1. Ge(111):H, reaction GaCH3(g) + H* → GaH(CH3)* (insertion in a surface bond) at a surface Ge atom, 1.25 nm² supercell: transition-state theory on HSE06-D3(BJ)//r2SCAN+rVV10 (remark: not checked against measurements) log₁₀ of the rate of crossing the barrier from the gas, per free site, in s⁻¹, at p = 1 Torr and T = 300 °C 0.0, log₁₀ of the rate of crossing the barrier from the gas, per free site, in s⁻¹, at p = 1 Torr and T = 400 °C 0.4, log₁₀ of the rate of crossing the barrier from the gas, per free site, in s⁻¹, at p = 1 Torr and T = 500 °C 0.6, log₁₀ of the first-order rate constant for reaction from the adsorbed state, in s⁻¹, at 300 °C 6.2, log₁₀ of the first-order rate constant for reaction from the adsorbed state, in s⁻¹, at 400 °C 7.1, log₁₀ of the first-order rate constant for reaction from the adsorbed state, in s⁻¹, at 500 °C 7.7
2. a-Si3N4 with 4.3 NH2/nm² and 4.3 NH/nm², etch step (*N)2(*NH)SiF + HF(g) → (*N)(*NH)SiF2 + *NH (HF breaking the Si-N back bond (to *N)), site: Si, initial bonds: F 1.61 Å, N 1.70 Å, N 1.78 Å, N 1.82 Å, bond broken: 1.78 Å, cell area: 1.16 nm²: transition-state theory on RPBE//r2SCAN+rVV10 (remark: r2SCAN+rVV10 missed its lab check on barriers; a higher saddle may lie on the way; its edge-sharing tetrahedra may be unusually reactive; one patch of a glass that a learned potential made; one site of one small amorphous model; the surface is metastable, as it has a lower form) base-10 logarithm of the reaction rate in s⁻¹ per unoccupied site, starting from the gaseous reactant at 1 Torr and 250 °C -8.5, base-10 logarithm of the reaction rate in s⁻¹ per unoccupied site, starting from the gaseous reactant at 1 Torr and 600 °C -4.2
3. H-covered 3C-SiC(001)(2×1), reaction SiCl2(g) + H* → SiHCl2* (insertion in a surface bond) at a surface Si atom, 1.52 nm² supercell: transition-state theory on ωB97M-V//r2SCAN+rVV10 (remark: not checked against measurements) log₁₀ of the rate of crossing the barrier from the gas, per free site, in s⁻¹, at p = 1 Torr and T = 1100 °C -0.1, log₁₀ of the rate of crossing the barrier from the gas, per free site, in s⁻¹, at p = 1 Torr and T = 1350 °C 0.2, log₁₀ of the rate of crossing the barrier from the gas, per free site, in s⁻¹, at p = 1 Torr and T = 1600 °C 0.5, log₁₀ of the first-order rate constant for reaction from the adsorbed state, in s⁻¹, at 1100 °C 9.0, log₁₀ of the first-order rate constant for reaction from the adsorbed state, in s⁻¹, at 1350 °C 9.5
4. α-cristobalite SiO2(101) surface with a single-silanol density of 4.9 nm⁻², reaction O-Zr(NMe2)3* + NH2 → O-Zr(NMe2)2(NMeCH2)* + NH3 (hydrogen abstraction by a radical; following O-H* + Zr(NMe2)4 → O-Zr(NMe2)3* + HNMe2; the grafted Zr is bonded to one O and one OH of the surface), 1.63 nm² supercell: transition-state theory on r2SCAN+rVV10 (remark: not checked against measurements; a lower path may exist; depends on whether the radical takes a hydrogen bond; the starting surface has a lower form) log₁₀ of the rate of crossing the barrier from the gas, per free site, in s⁻¹, at p = 1 Torr and T = 100 °C 4.8, log₁₀ of the rate of crossing the barrier from the gas, per free site, in s⁻¹, at p = 1 Torr and T = 200 °C 4.6, log₁₀ of the rate of crossing the barrier from the gas, per free site, in s⁻¹, at p = 1 Torr and T = 300 °C 4.5, log₁₀ of the rate of crossing the barrier from the gas, per free site, in s⁻¹, at p = 1 Torr and T = 400 °C 4.4